Simulation summary

VSnCa2O6 in P21/c
functional: r2SCAN+U
mass density: 4.95 g/cm³
decomposition energy ΔE_d (compound minus competing phases): 31 meV/atom

Pd2CuBiO6 in Cmmm
functional: r2SCAN+rVV10
mass density: 8.06 g/cm³
decomposition energy ΔE_d (compound minus competing phases): 90 meV/atom
E_coh: 4.02 eV/atom
DOS at E_F: 0.33 per eV per atom

KHg in P-1
functional: r2SCAN
formation enthalpy: -0.27 eV/atom
expt.: formation enthalpy -56.1 kJ/mol

ordered W0.5Mo0.5B2 in P-6m2
functional: r2SCAN
formation enthalpy: -0.39 eV/atom